A Ti atom (bonded to 4 O, and to Ni of the surface) of intact adsorbed Ti(OMe)4 on clean (110) surface of NiAl (adsorbed at a surface density of 1.08 × 10¹⁴ per cm²) was studied in r2SCAN+rVV10, where its shortest Ti-O bond distance equals 1.81 Å, its longest Ti–O bond equals 2.06 Å, its adsorbate–substrate bond distance d(Ti–Ni) equals 2.29 Å and its vertical distance above the highest heavy atom of the adsorbate-free surface equals 2.0 Å.

the splitting of Al(CH3)2Cl* into Al(CH3)Cl* and CH3* on the aluminum-terminated (001) face of theta-CuAl2 after preadsorption of 21.9 copper atoms per square nanometer (supercell area of 1.46 nm²) was studied in harmonic transition-state theory on r2SCAN+rVV10//rev-vdW-DF2 (remark: the same calculation in rev-vdW-DF2 missed its lab check on clean surfaces' barriers; the layer has a lower arrangement that the search missed; the barrier may be too high, as the path starts above the reactants' lowest state; the surface itself rearranges; counts from the reactant's rearranged layer; the top may be too high, as its layer is in a higher form than the reactant's; the layer is metastable; may be too fast, as any rise to the separated fragments isn't counted), where its log10 of the reactive sticking probability at 300 °C equals 0.0.

the Ag(001)/P4mm-BaTiO3(001)/Ag(001) junction in short circuit (17 cation planes thick, ending in BaO, fcc Ag strained to fit the film, abrupt single-domain model, planes counted from the interface that the polarization points away from) was studied in r2SCAN+rVV10 (remark: not checked against measurements), where its Bader charge averaged over the cations in cation plane 1 equals 1.50 e, its Bader charge averaged over the cations in cation plane 2 equals 2.29 e, its Bader charge averaged over the cations in cation plane 3 equals 1.56 e, its Bader charge averaged over the cations in cation plane 4 equals 2.30 e, its Bader charge averaged over the cations in cation plane 5 equals 1.56 e and its Bader charge averaged over the cations in cation plane 6 equals 2.30 e.

Ge substituting for Hf in HfO4Si in I41/amd, No. 141 (charge -1, spin 1/2, about C2v symmetry, nucleus: Ge with 6 O at 2.07 to 2.20 Å, part of the defect and with the most spin) was studied in r2SCAN on HSE06 geometries (remark: this charge is never the stable one), where its spin density integrated over the atom's Voronoi cell equals 0.453 electrons.

Within DFT-PBEsol, Ga-doped polar orthorhombic Hf0.5Zr0.5O2 (Pca2₁) with Ga on 6.25% of cation sites and charge-compensating vacancies on 1.56% of O sites ((001)-oriented film, ε = +1% (biaxial), one Hf15Zr15Ga2O63 special quasirandom structure, monodomain, x1 along the long cell axis, x3 along P referenced to fluorite) (remark: not checked against measurements) is found to have an e33 piezoelectric coefficient of -1.50 C m⁻², an e31 piezoelectric coefficient of -2.03 C m⁻², an e32 piezoelectric coefficient of -1.62 C m⁻², an e15 piezoelectric coefficient of -0.39 C m⁻² and an e24 piezoelectric coefficient of 0.83 C m⁻².

Within DFT-r2SCAN, an H atom (neighbours Zn at 1.69 Å (which has 3 O), In at 2.08 Å (4 O), In at 2.15 Å (4 O); nearest O at 2.64 and 2.70 Å) at an O vacancy holding one H (charge +1; as H on metal; the missing O was bonded to 2 In and 2 Zn; nearest metals Zn at 1.9 Å, In at 2.0 Å, In at 2.2 Å, Zn at 2.4 Å and Zn at 3.0 Å) in non-crystalline In–Ga–Zn oxide with [In]:[Ga]:[Zn] = 5:1:6 (remark: such values missed their lab check, which had only other elements; a learned potential made the glass) is found to have a ²H quadrupolar coupling constant (C_Q) of 0.042 MHz and an asymmetry ηQ of the quadrupole coupling tensor of 0.42.

An ordered monolayer of the amine C8H19N (R-NH2 → RNH2*, R = octyl) on clean monoclinic ZrO2(-111) (1-molecule cell, 2.25 molecules/nm²) was studied in rev-vdW-DF2 (remark: this kind of calculation missed its lab check; such changes were mostly too negative), where its WF shift vs. uncoated substrate (flat-band vacuum-level step) equals -1.59 eV.

Within r2SCAN+rVV10, iPrCpH adsorbed on α-cristobalite SiO2(101) with 4.9 single silanols per nm² (coverage 0.61 × 10¹⁴ cm⁻², molecular state) is found to have a q_ads (Bader, net) of 0.07 e and a vacuum level shift upon adsorption of -0.23 eV.

Within PBEsol on r2SCAN geometries, Pt migration by the vacancy mechanism in HfN in Fm-3m (on Hf's site, paired with a vacancy of Hf) (remark: not checked against measurements; activation energies built on it missed their lab check) is found to have a migration energy for three-dimensional diffusion of 3.56 eV and a highest transition-state energy among the impurity hops, referenced to the ground-state impurity–vacancy complex of 3.56 eV.

Within DFT-PBEsol, perovskite-phase LaScO3 (film orientation: (001), biaxial strain: -2%, space group: P21/m, axes: pseudocubic with a ≤ b, single domain, fixed strain, 0 K) (remark: not checked against measurements) is found to have a large-signal εr (E ⊥ film plane, ±1 MV/cm) of 34.2, a change in out-of-plane polarization from 0 to 1 MV/cm of 2.94 μC cm⁻² and a volumetric energy storage density (ESD) at 1 MV/cm applied across the film thickness of 1.47 J/cm³.

Within PBEsol ΔSCF on r2SCAN+rVV10 geometries, a C atom (bonded to 2 H, N and C; one of 4 alike) of intact adsorbed Zr(NEtMe)4 on bare α-Al2O3(0001) (coverage 0.73 per nm²) (remark: not checked against measurements) is found to have a core-level C 1s binding-energy shift (relative to C bonded to 2 H, N and C in gaseous Zr(NEtMe)4) of -0.22 eV.

wurtzite Al0.83Sc0.17N containing 12.5 at.% indium relative to total cations (stress-free, Al34Sc8In6N48 SQS supercell, one configuration) was studied in r2SCAN+rVV10, where its ECN(Al) equals 4.0, its average length of bonds to Al equals 1.905 Å, its ECN(In) equals 4.0, its average length of bonds to In equals 2.121 Å, its ECN(Sc) equals 4.0 and its average length of bonds to Sc equals 2.074 Å.

wurtzite AlN with Li on 16.7% of the cation sites and Ta on 16.7% of the cation sites (stress-free, one quasi-random Al32Li8Ta8N48 cell) was studied in DFT (LDA), where its longitudinal sound velocity v33^D equals 6.09 km/s.

A Zn atom (bonded to 4 O; 3.97 Å from the defect) at an O vacancy (charge 0; the missing O was bonded to 2 Ga and 1 Zn; nearest metals Ga at 1.5 Å, Ga at 1.6 Å, Zn at 1.9 Å, Zn at 3.1 Å and Ga at 3.7 Å) in amorphous InGaZnO4 of low density (5.24 g/cm³) was studied in HSE06 on r2SCAN geometries (remark: such values missed their lab check; a learned potential made the glass), where its ⁶⁷Zn quadrupolar coupling constant C_Q equals 15.9 MHz.

Within DFT-r2SCAN, a Zn atom (bonded to 4 O; to 3 O without the defect; 2.60 Å from the defect) at an O vacancy holding two H (charge +2; as one H on metal and a hydroxyl; the missing O was bonded to 2 In and 2 Zn; nearest metals Zn at 1.8 Å, Zn at 2.3 Å, In at 2.5 Å, In at 2.6 Å and Zn at 2.8 Å) in amorphous In-Zn oxide (In:Zn = 1:3) (remark: not checked against measurements; a learned potential made the glass; without the cell's charged background, about 0.2 eV higher per unit of positive charge; with the core hole its sign may differ) is found to have a Zn 1s binding energy shift in the initial-state approximation, relative to the Zn mean in the pristine film of 0.71 eV and a Zn 1s binding energy shift in the initial-state approximation, relative to the same atom without the defect of -0.16 eV.

Within transition-state theory on rev-vdW-DF2//r2SCAN+rVV10, the reaction O-H* + Ru(EtCp)2 → O-Ru(EtCp)* + EtCpH (Ru(EtCp)2 = bis(ethylcyclopentadienyl)ruthenium) at a full inhibitor layer of trimethoxy(propyl)silane (bound by Si(nPr)(OMe)3 + H* → SiC5H13O2* + CH4O; 1.6 per nm²), less one molecule per cell, on amorphous Ta2O5 with 4.7 OH/nm² (supercell area 1.27 nm², p_gas = 10 Pa) (remark: not checked against measurements; one patch of a glass that a learned potential made; the slab has a lower form; with estimated vibrations) is found to have an Ea,des of the gaseous product at 250 °C (Arrhenius) of 1.90 eV and a log10 of the desorption rate constant of the gaseous product in s⁻¹ at 250 °C of 1.4.

An F atom (bonded to Mo) of intact adsorbed MoF6 on clean (110) surface of RuAl (adsorbed at a surface density of 1.00 × 10¹⁴ per cm²) was studied in PBEsol ΔSCF on r2SCAN+rVV10 geometries (remark: its lab check passed, but had no case like this; partly dissociated, with a bond stretched by over 18%; at best metastable, as a reacted form is lower), where its F 1s BE (vs. EF, one-point calibration to experiment) equals 683.23 eV.

Within rev-vdW-DF2 on r2SCAN+rVV10 geometries, one NO molecule in fluorosilicate glass (SiOF) with 7% F (modelled as Si36F8O68) (at one cell's lowest site, centred 3.01 Å from the nearest atom of the undisturbed glass, closest contact N to F 2.92 Å) (remark: not checked against measurements; the glass is a bond-switching model; the search can miss sites where the gas takes an electron or reacts) is found to have a solution energy (relative to the free gas, negative if bound) of -0.23 eV.

Within ωB97X-D3(BJ), gaseous Ga(N(CH3)2)(CH3)2 is found to have a dipole moment μ of 0.15 D.

the reaction AlBrI* → AlBr* + I* on Al-terminated Al3Ti(110) was studied in rev-vdW-DF2 (remark: this method puts whole depositions too far uphill), where its reaction energy for separately adsorbed reactants and products equals 0.28 eV.

a free-standing (010) film of 6 cation layers cut from polar orthorhombic (Pca21) HfO2 (polar axis c, with 2 H2O taken up on each face per 26 Å² cell) was studied in LDA on r2SCAN+rVV10 geometries (remark: not checked against measurements; sensitive to the arrangement of H), where its magnitude of the vacuum-level step across the film equals 0.00 eV.

a t-Hf0.5Zr0.5O2 (110) slab in vacuum (P42/nmc, 3 cation layers) (bare slab with cations ordered in alternating Hf and Zr planes, Miller indices for a 3.6 × 3.6 × 5.2 Å cell) was studied in one-shot HSE06 on r2SCAN+rVV10 orbitals and geometries (remark: not checked against measurements; the film left that phase as it relaxed, and what it became depends on the search), where its slab energy in excess of the bulk crystal divided by the total area of both surfaces equals 1.194 J/m2 and its energy above the bulk monoclinic (P21/c) polymorph equals 777.7 meV per cation.

Within HSE06 on r2SCAN geometries, an O atom (bonded to 1 In and 3 Zn; 2.37 Å from the defect) at an O vacancy (charge +2; the missing O was bonded to 2 In and 2 Zn; nearest metals Zn at 1.8 Å, In at 2.3 Å, Zn at 2.9 Å, In at 2.9 Å and Zn at 3.2 Å) in non-crystalline In–Ga–Zn oxide with [In]:[Ga]:[Zn] = 2:1:2 (remark: such values missed their lab check; a learned potential made the glass) is found to have a ¹⁷O QCC (C_Q) of -2.15 MHz.

Within transition-state theory on ωB97M-V//r2SCAN+rVV10, the reaction NH2* + HCOOH → O2CH* + NH3 on a-Si3N4 with an areal density of 4.3 per nm² for NH2 and 4.3 per nm² for NH (supercell area 1.16 nm², p_gas = 10 Pa) (remark: not checked against measurements; its edge-sharing tetrahedra may be unusually reactive; one patch of a glass that a learned potential made; the slab has a lower form) is found to have an Ea,des of the gaseous product at 250 °C (Arrhenius) of 0.18 eV and a log10 of the desorption rate constant of the gaseous product in s⁻¹ at 250 °C of 13.0.